DFT results

DFT (r2SCAN) run on Re₃Pt₄ (P6₃/m, No. 176), (10-11) surface finished: surface energy per unit area = 2.63 J m⁻²
r²SCAN+rVV10 run on NaDyTe₂ (R-3m, No. 166) finished: bulk modulus = 35 GPa
DFT (r2SCAN) run on Sr₁₆Sn₇PoO₃₂ (P2/m, No. 10), (001) surface finished: surface energy per unit area = 0.84 J m⁻²
DFT (PBEsol) run on NaLaNi₄In₄ (P2/m, No. 10), (100) surface, no spin finished: work function φ = 3.05 eV
DFT (r2SCAN) run on RbReO4 (I41/a) finished: modulus of rigidity (G) = 11 GPa, elastic modulus (E) = 27 GPa
r²SCAN+U, scaled to measurement run on MgZn4S5 (Imm2), ion: Mn2+ finished: E_em(Mn²⁺) from r²SCAN+U = 1.56 eV
r²SCAN+rVV10 run on TiPd7I (P-1) finished: bulk modulus = 80 GPa
DFT (r2SCAN) run on osmium disilicide (C2/m, No. 12) finished: E_form = -0.41 eV/atom; vs experiment: OsSi2 (Cmce): formation enthalpy -114.7 kJ/mol
r²SCAN, without spin-orbit coupling, averaged at 300 K, over all directions run on perovskite bismuth indate (Pna2₁, No. 33) finished: average effective mass of holes = 3.14 m0
r²SCAN+U+rVV10 run on CuPd(HCO₃)(NO₃)₃ (P2₁, No. 4), (100) surface finished: surface energy per unit area = 0.14 J m⁻²
r²SCAN+rVV10 run on Cs₃C₁₄ (P-3m1, No. 164), (0001) surface finished: surface energy per unit area = 0.17 J m⁻²
hybrid DFT (HSE06) run on CuAlSiTe₄ (Pc, No. 7), carriers: holes finished: m_h* in the lightest direction (HSE06) = 0.21 m0, maximum effective mass of holes over all directions with the HSE06 hybrid functional = 0.80 m0, assured hole density-of-states effective mass (HSE06) = 0.43 m0, hole Fermi surface complexity factor (HSE06) = 1.1, assured hole Fermi surface complexity factor (HSE06) = 1.1, min[E_VB1(k) − E_VB2(k)] for the top two valence bands near the VBM (HSE06) = 0.25 eV
r²SCAN+rVV10 run on MoTeSe (P63mc) finished: calculated energy gap = 0.80 eV
DFT (r2SCAN) run on Zr₃Re₂Si₃C (P6₃/mcm, No. 193) finished: average volume per atom = 14.9 Å3/atom
r²SCAN+D4 run on NbTeSeI₂ (C2/m, No. 12) finished: E_form = -0.59 eV/atom
hybrid DFT (HSE06) run on (NH4)4Rb4NaCd6InF24 (P-1) finished: calculated energy gap = 5.29 eV
r²SCAN+rVV10 run on BaSrAs (R-3m, No. 166), (0001) surface finished: surface energy per unit area = 0.26 J m⁻²
hybrid DFT (HSE06) run on strontium fluoroberyllate (P2₁/c, No. 14) finished: calculated energy gap = 10.05 eV
r²SCAN+rVV10 run on niobium arsenide (I4₁md, No. 109), (105) surface finished: surface energy per unit area = 2.27 J m⁻²
DFT (r2SCAN) run on Sc2Fe3Co (P-43m) finished: modulus of rigidity (G) = 72 GPa, elastic modulus (E) = 181 GPa
DFT (r2SCAN) run on BaZn₂(AsO₄)₂ (C2/c, No. 15) finished: modulus of rigidity (G) = 19 GPa, elastic modulus (E) = 50 GPa
hybrid DFT (HSE06) run on Ba₄PdSe₅ (I4/m, No. 87) (remark: the magnetic order is undecided) finished: total magnetic moment per atom = 0.00 μB/atom
r²SCAN+rVV10 run on Cs₁₈Br₁₉ (P-1, No. 2) finished: density = 4.51 g/cm3, E_hull (compound itself excluded from the hull) = 15 meV atom⁻¹, energy of cohesion = 3.13 eV/atom
DFT (r2SCAN) run on Pa₂Sc₆C₇ (Fm-3m, No. 225) finished: modulus of rigidity (G) = 86 GPa, elastic modulus (E) = 216 GPa